Computed values

According to r2SCAN+rVV10, defect chalcopyrite ZnIn2Te4 has a formation energy of -0.47 eV per atom. At the r2SCAN level, ZrCu (Pm-3m) shows a formation energy of -0.12 eV per atom. According to PBEsol, shandite-type Ni3Tl2S2 has a formation energy of -0.33 eV per atom. At the r2SCAN+rVV10 level, Hg2GeO4 (Fddd) shows a formation energy of -1.05 eV per atom. At the PBE level, Zr3Co (Cmcm) shows a formation energy of -0.22 eV per atom. At the r2SCAN level, CaFe3O5 (C2/m) shows a formation energy of -1.92 eV per atom. At the HSE06 level, Ba2HfSnO6 (P4/mmm) shows a formation energy of -2.87 eV per atom. At the r2SCAN level, MgNiSe2 (P-3m1) shows a formation energy of -0.84 eV per atom. At the PBE level, Na13Zn4As3 (R3m) shows a formation energy of -0.23 eV per atom. At the r2SCAN level, potassium silver tin telluride (K2Ag2SnTe4) (Ibam) shows a formation energy of -0.59 eV per atom. At the r2SCAN level, V3SbH4 (P4/mmm) shows a formation energy of -0.17 eV per atom. At the r2SCAN level, potassium lanthanum copper selenide (KLa2CuSe6) (C2/c) shows a formation energy of -1.49 eV per atom. At the rev-vdW-DF2 level, Th2SeS3 (Pmn21) shows a formation energy of -2.07 eV per atom. At the r2SCAN level, InPS4 (I-4) shows a formation energy of -0.49 eV per atom. At the r2SCAN level, intermetallic ScHfFe4 (P63mc) shows a formation energy of -0.20 eV per atom. At the r2SCAN level, lithium gallium oxide (LiGaO2) (Cmc21) (without spin polarization) shows a formation energy of -2.15 eV per atom.